Task: estimate the PET-OMAD-S (machine-learned potential) result for monoclinic ordered W0.5Mo0.5Si2 [C2/m, No. 12].
Answer: cell volume per atom 13 Å³ per atom

Q: What does BLYP give for monoclinic ordered Zr0.5Ti0.5O2 [P2/c, No. 13]?
A: The cell volume per atom is 14 Å³ per atom.

Task: estimate the PET-OMat-S (machine-learned potential) result for tetragonal ordered Cs0.5Rb0.5H [P4/mmm, No. 123].
Answer: cell volume per atom 31 Å³ per atom

Q: What does PBE give for InGa3O6 [R3]?
A: The cell volume per atom is 11 Å³ per atom.